First-principles data

Crystal & Case & Theory & Remark & Result \\
\hline
clean Cu(111) surface & reaction [C4H9S]* + Hf(OiPr)4 → OiPr* + [C4H9S]Hf(OiPr)3 (Hf(OiPr)4 = tetraisopropoxohafnium) at a full inhibitor layer of butanethiol (bound by BuSH → C4H9S* + ½ H2; 6.1 per nm²), less one molecule per cell,, 1.48 nm² periodic slab, gas held at 10 Pa & transition-state theory on optB88-vdW//r2SCAN+rVV10 & not checked against measurements; a higher saddle may lie on the way; a surface atom is drawn up, over an unknown barrier; an inhibitor lifts off the surface, over an unknown barrier; from a constrained structure, not a true saddle; the separated products may be too high; the true top may be higher; with estimated vibrations & lg(r_net / s⁻¹) per site, competing pathways excluded, T = 150 °C -19.2; lg(r_net / s⁻¹) per site, competing pathways excluded, T = 250 °C -15.9; lg(r_net / s⁻¹) per site, competing pathways excluded, T = 350 °C -13.8 \\
amorphous HfO2 with 6.7 OH per nm², carrying the product of O-H* + MoOF4 → O-MoOF3* + HF & reaction MoOF3* + H2 → MoHOF2* + HF, 1.19 nm² cell, gas at 10 Pa & transition-state theory on r2SCAN+rVV10 & not checked against measurements; an unconfirmed saddle; one patch of a glass that a learned potential made; the precursor's own reaction is doubtful; with estimated vibrations & lg(r_net / s⁻¹) per site, competing pathways excluded, T = 150 °C -12.7; lg(r_net / s⁻¹) per site, competing pathways excluded, T = 250 °C -9.2; lg(r_net / s⁻¹) per site, competing pathways excluded, T = 350 °C -6.9; lg(r_net / s⁻¹) per site, competing pathways excluded, T = 450 °C -5.2 \\
a-SiO2 with a surface OH coverage of 4.1 per nm² & reaction O-[C3H9Si]* + Cu(dmap)2 → O-Cu(dmap)* + [C3H9Si]dmap (Cu(dmap)2 = bis(1-dimethylamino-2-propoxo)copper) at a full inhibitor layer of (dimethylamino)trimethylsilane (bound by SiMe3(NMe2) + H* → SiC3H9* + C2H7N; 2.8 per nm²), 1.45 nm² periodic slab, gas held at 10 Pa & transition-state theory on r2SCAN+rVV10 & not checked against measurements; an unconfirmed saddle; crowded by its periodic images; one patch of a glass that a learned potential made; the slab has a lower form; with estimated vibrations & lg(r_net / s⁻¹) per site, competing pathways excluded, T = 150 °C -26.8; lg(r_net / s⁻¹) per site, competing pathways excluded, T = 250 °C -22.7; lg(r_net / s⁻¹) per site, competing pathways excluded, T = 350 °C -19.9 \\
amorphous MoO3 with 4.1 OH per nm² (a model of molybdenum's native oxide) & reaction O-H* + Hf(NMe2)4 → O-Hf(NMe2)3* + HNMe2 (Hf(NMe2)4 = tetrakis(dimethylamido)hafnium) at a full inhibitor layer of 3-hexyne (bound by hexyne + H* → C6H11*; 2.7 per nm²), less one molecule per cell,, 1.46 nm² cell, gas at 10 Pa & transition-state theory on r2SCAN+rVV10 & not checked against measurements; a surface atom is drawn up, over an unknown barrier; from a constrained structure, not a true saddle; one patch of a glass that a learned potential made; with estimated vibrations & lg(r_net / s⁻¹) per site, competing pathways excluded, T = 150 °C 4.1; lg(r_net / s⁻¹) per site, competing pathways excluded, T = 250 °C 4.1; lg(r_net / s⁻¹) per site, competing pathways excluded, T = 350 °C 4.0 \\
bare TiN(100) surface & reaction Si2Cl6 → SiCl3* + SiCl3* at a full inhibitor layer of butanethiol (bound by BuSH → C4H9S* + ½ H2; 5.6 per nm²), 1.78 nm² periodic slab, gas held at 10 Pa & transition-state theory on optB88-vdW//r2SCAN+rVV10 & not checked against measurements; from a constrained structure, not a true saddle; the final products' energy is unknown; the inhibitors move aside, over an unknown barrier; the reference layer relaxed to a lower form; with estimated vibrations & lg(r_net / s⁻¹) per site, competing pathways excluded, T = 250 °C -57.7; lg(r_net / s⁻¹) per site, competing pathways excluded, T = 400 °C -45.2; lg(r_net / s⁻¹) per site, competing pathways excluded, T = 550 °C -37.2 \\
H-capped germanium (100)-(2×1) surface, one H on each atom of the dimers & reaction Ge-H* + RuO4 → Ge-(RuO4·H)*, 1.28 nm² periodic slab, gas held at 10 Pa & transition-state theory on HSE06-D3(BJ)//r2SCAN+rVV10 & r2SCAN+rVV10 missed its lab check on sticking probabilities; a lower path may exist; an electron probably moves on adsorption; its electronic state is in doubt; the path was followed in a higher electronic state & lg(r_net / s⁻¹) per site, competing pathways excluded, T = 150 °C 4.3; lg(r_net / s⁻¹) per site, competing pathways excluded, T = 250 °C 4.2; lg(r_net / s⁻¹) per site, competing pathways excluded, T = 350 °C 4.1; lg(r_net / s⁻¹) per site, competing pathways excluded, T = 450 °C 3.9 \\
clean Ru(0001) surface & reaction Ru(tmm)(CO)3 → Ru(tmm)(CO)2* + CO* (Ru(tmm)(CO)3 = tricarbonyl(trimethylenemethane)ruthenium) at a full inhibitor layer of butylsilane (bound by SiH3(nBu) → SiC4H10* + H2; 6.3 per nm²), 1.57 nm² periodic slab, gas held at 10 Pa & transition-state theory on r2SCAN+rVV10 & not checked against measurements; from a constrained structure, not a true saddle; other bonds change too; the final products' energy is unknown; the inhibitors move aside, over an unknown barrier; the reference layer relaxed to a lower form; with estimated vibrations & lg(r_net / s⁻¹) per site, competing pathways excluded, T = 150 °C -79.0; lg(r_net / s⁻¹) per site, competing pathways excluded, T = 250 °C -64.2; lg(r_net / s⁻¹) per site, competing pathways excluded, T = 350 °C -54.0 \\
clean W(110) surface & reaction [C4H9S]* + Hf(OiPr)4 → OiPr* + [C4H9S]Hf(OiPr)3 (Hf(OiPr)4 = tetraisopropoxohafnium) at a full inhibitor layer of butanethiol (bound by BuSH → C4H9S* + ½ H2; 6.1 per nm²), 1.48 nm² periodic slab, gas held at 10 Pa & transition-state theory on optB88-vdW//r2SCAN+rVV10 & not checked against measurements; a surface atom is drawn up, over an unknown barrier; an inhibitor lifts off the surface, over an unknown barrier; from a constrained structure, not a true saddle; the final products' energy is unknown; with estimated vibrations & lg(r_net / s⁻¹) per site, competing pathways excluded, T = 150 °C -108.1; lg(r_net / s⁻¹) per site, competing pathways excluded, T = 250 °C -88.5; lg(r_net / s⁻¹) per site, competing pathways excluded, T = 350 °C -75.2 \\